First-principles data

zinc-blende InSb (F-43m), interstitial Ru by r²SCAN+rVV10 (remark: the guest may have taken a host atom's site) → nearest-neighbour Ru–Sb distance, charge state +1 2.60 Å
AlSb, ruthenium incorporated on the aluminum sublattice (Ru(Al)) by r²SCAN+rVV10 → nearest-neighbour Ru–Sb distance, charge state +1 2.57 Å, distance of the Ru atom from the lattice site, charge +1 0.08 Å, nearest-neighbour Ru–Sb distance, charge state 0 2.58 Å, distance of the Ru atom from the lattice site, charge 0 0.06 Å